At the PBEsol level, SrPbZr2O6 (#25) (remark: doubtful) shows an effective mass of electrons of 1.13 m_0.

According to PBE, cubic CsPbBr3 (pressure: 2 GPa) has an effective mass of electrons of 0.19 m_0.

At the r2SCAN level, anatase-type SnO2 (#141) (+1.2% (001) biaxial strain) shows an effective mass of electrons of 0.25 m_0. When unstrained SnO2 (P42/mnm) is measured, the electron mass is 0.3 m_e (density-of-states).

At the PBEsol level, SnZrO3 (#221) (fixed PbZrO3 cell) shows an effective mass of electrons of 0.24 m_0.

At the PBE level, HfS2 (#227) (-1% (111) biaxial strain) shows an effective mass of electrons of 0.31 m_0.

According to r2SCAN, LaPbAlTiO6 (#129) (remark: doubtful) has an effective mass of electrons of 0.65 m_0.

According to LAK, ScB3O6 (#5) (remark: doubtful) has an effective mass of electrons of 2.55 m_0.

According to LDA, CaMg2Bi2 (P-3m1) (+3% uniaxial strain along [0001]) has an effective mass of electrons of 0.05 m_0.

According to PBEsol, Ba3Sc2S6 (#139) has an effective mass of electrons of 0.94 m_0.

At the LDA level, cuprite (Cu2O) shows an effective mass of electrons of 0.96 m_0. In the lab, it shows an electron mass of 1 m_e.

At the PBEsol level, Bi2WO6 (#41) (-1.6% uniaxial deformation along [001]) (remark: doubtful) shows an effective mass of electrons of 1.32 m_0.

According to LDA, Ruddlesden–Popper KLaTiO4 (+0.8% (001) biaxial strain) has an effective mass of electrons of 0.78 m_0.

At the PBEsol level, SrPbZr2S6 (#25) shows an effective mass of electrons of 0.34 m_0.

At the SCAN level, Al2B2N3P (Pmm2) (at 2 GPa) shows an effective mass of electrons of 0.42 m_0.

According to PBEsol, ordered Ga4Sn0.5Ge0.5O8 (#2) has an effective mass of electrons of 0.26 m_0.

According to r2SCAN+D4, wurtzite AlAs (#186) (remark: doubtful) has an effective mass of electrons of 0.31 m_0. As measured, AlAs (zincblende, F-43m) has an electron mass of 0.35 m_e (X minimum).

According to PBE, SrMgOTe (Cmcm) has an effective mass of electrons of 0.24 m_0.

According to PBEsol, ordered ZnSe0.25Te0.75 (#121) has an effective mass of electrons of 0.09 m_0.

At the rev-vdW-DF2 level, SnZnO2 (#99) shows an effective mass of electrons of 0.34 m_0.

According to PBE, Pb3ZrTi2O9 (#99) (+1% uniaxial deformation along [110]) has an effective mass of electrons of 0.98 m_0.

According to RPBE, Ga4Al2P5As (#8) (-2% (001) biaxial strain) has an effective mass of electrons of 0.15 m_0.

At the LDA level, ordered Ga0.625Al0.375Se0.75S0.25 (#156) (+1% (0001) biaxial strain) shows an effective mass of electrons of 0.15 m_0.

According to PBE, ordered ZnIn1.5Al0.5O4 (#166) has an effective mass of electrons of 0.22 m_0.

At the GLLB-SC level, Cd2ZnSeTe2 (#44) (+1% (100) biaxial strain) shows an effective mass of electrons of 0.08 m_0.

At the PBEsol level, ordered Ba0.5Sr0.5ZrO3 (#44) shows an effective mass of electrons of 0.65 m_0.

According to LDA, La2YAl3O9 (#164) has an effective mass of electrons of 0.52 m_0.

At the PW91 level, PbFe2HfO6 (#146) (remark: doubtful) shows an effective mass of electrons of 8.62 m_0.

At the PBE level, HfGe3O8 (#47) shows an effective mass of electrons of 0.24 m_0.

At the BLYP+U level, MgMnF4 (#65) shows an effective mass of electrons of 0.53 m_0.

At the PBE level, BeY2P2S (#187) shows an effective mass of electrons of 0.60 m_0.

According to r2SCAN, Ba3ZrTi2O9 (#25) has an effective mass of electrons of 0.81 m_0.

At the PBEsol level, GaBP2 (P-4m2) (remark: doubtful: the gap is so narrow that the bands may be inverted) shows an effective mass of electrons of 0.25 m_0.